Calculated properties

Calculations on zinc on the cobalt site (site 1 of 3) in Co₄IrRu₂Ti (space group C2/m) (1 in 16) with DFT (r2SCAN) (remark: doubtful: the cells may be in different spin or electronic states, so their differences needn't come from the stated change) yield a substitution energy of -3.13 eV.